Boltzmann equation in r2SCAN, with Ti's mass set to 148.6 run on HfTiO4 (space group P21212), temperature: 300, mass of: Ti, mass: 148.6 finished: average lattice thermal conductivity at 300 K (BTE, r2SCAN) with the atomic mass of one element changed = 4.81 W m⁻¹ K⁻¹, phonon thermal conductivity κph in the highest-κ direction at 300 K, from the Boltzmann equation with r2SCAN and a modified mass for one element = 5.56 W m⁻¹ K⁻¹, r2SCAN BTE phonon thermal conductivity κph in the direction of poorest heat conduction at 300 K, with one element assigned a different mass = 3.64 W m⁻¹ K⁻¹, ratio of κph along the most conductive direction to that along the least conductive at 300 K with one element assigned a different mass (Boltzmann transport, r²SCAN meta-GGA) = 1.53, direction-averaged κL at 300 K without isotope scattering (r2SCAN phonon BTE, modified atomic mass for one element) = 4.83 W m⁻¹ K⁻¹, average frequency-normalised phonon broadening at 300 K from Boltzmann transport in r2SCAN with a modified mass for one element = 2.90 %
hybrid DFT (HSE06) run on PbCd2O4 (space group Imma) finished: calculated Eg (direct) = 1.20 eV, calculated E_gap with SO coupling = 1.22 eV, density ρ = 7.98 g/cm³, formation energy ΔEcp relative to the most competing phases = -24 meV atom⁻¹; vs expt.: PbCd2O4 (amorphous): optical gap = 1.8 eV